DFT results

H interstitial near the interface of SiO2 and Si0.75Ge0.25(001) strained to Si, depth of 5.6 Å in amorphous SiO2 from interface 1, 1 O neighbor(s) in charge state +1, 1 Si neighbor(s) in charge state -1; HISS (remark: one site in one model; a metastable level in HSE06; its depth differs with its charge; the same calculation in HSE06 missed its lab check); 0/-1 trap level above the Si0.75Ge0.25 valence band edge 0.40 eV
missing silicon atom near the interface of pseudomorphic Si0.75Ge0.25 on Si(001), 3.4 Å inside the Si0.75Ge0.25 layer from interface no. 1, 4-fold Si coordination; r2SCAN meta-GGA (remark: one site in one model; one charge is only metastable; a nearby site is lower; a lower state of another sort isn't counted; the same calculation in HSE06 missed its lab check); +1/0 trap level above the Si0.75Ge0.25 valence band edge -0.23 eV; -1/-2 trap level above the Si0.75Ge0.25 valence band edge -0.08 eV
interstitially incorporated H close to where the HfO2/SiO2 stack meets a strained Si0.75Ge0.25(001) layer pseudomorphic to Si, 0.7 Å into the amorphous SiO2 from interface 4, the lower (001) face of Si0.75Ge0.25 against SiO2, bonded to 1 O at charge +1, bonded to 1 Si at charge -1; HISS (remark: one site in one model; not converged with the cell's size; its depth differs with its charge; the same calculation in HSE06 missed its lab check); +1/-1 trap level above the Si0.75Ge0.25 valence band edge 0.30 eV